DFT (r2SCAN) predicts that Ca2Ta2O6F in Fd-3m, no. 227 has a root-mean-square Fermi speed ⟨v_F²⟩^(1/2) of 1.01 10⁵ m/s.